SiMe2(NMe2)2 adsorbed on fluorinated β-Ga2O3(010), with 2.9 terminal F and 8.7 bridging F per nm², coverage 0.73 per nm², intact / r²SCAN+rVV10 (remark: the surface is metastable, as it has a lower form) / shortest bond from adsorbate N to surface Ga: 2.06 Å / largest change in Si-N bond length on adsorption: 0.178 Å / largest change in C-N bond length on adsorption: 0.063 Å / largest change in Si-C bond length on adsorption: 0.021 Å